Calculated properties

amorphous SiO2 with 2.1 OSiMe3 and 2.1 OH per nm², surface O atom (bonded to H and Si; accepting an H bond from O, donating an H bond to O; 3.8 Å below the surface's top heavy atom) by r²SCAN+rVV10 (remark: one small patch, and a learned potential made the glass; the surface is metastable, as it has a lower form) -> O–H bond length 0.97 Å, O–Si bond length 1.62 Å, H-bond distance between its own H and the accepting O atom 2.24 Å, H···acceptor distance of the hydrogen bond accepted from O 2.28 Å
bare monoclinic HfO2(001), surface O atom (bonded to H and 2 Hf; 0.1 Å above the adsorbate-free surface's top heavy atom) beside reacted EtSH (split into C2H5S (on Hf) and H (on O)), coverage 0.95 per nm² by r²SCAN+rVV10 (remark: the surface is metastable, as it has a lower form; other products may be lower) -> O–H bond length 0.97 Å, minimum bond distance r_min(O–Hf) 2.05 Å, O-Hf bond length (max) 2.42 Å